Computed values

With r2SCAN, we obtain for Zr₂GaB (R3̄m) (ε_biax = -1% in the (112̄0) plane) a lattice parameter c of 20.16 Å, a mass density of 6.246 g/cc, a nearest-neighbor distance averaged over all atoms of 2.500 Å, a min. Zr–1NN distance of 2.385 Å, a distance from zirconium to the furthest atom in its first coordination sphere of 2.409 Å and an ε_zz (z normal to the (112̄0) plane) of 0.685 %.
Calculations on Ba₂Ca₄TiO₈ (I4/mmm) with PBEsol yield a volume per atom of 16.1 Å^3/atom.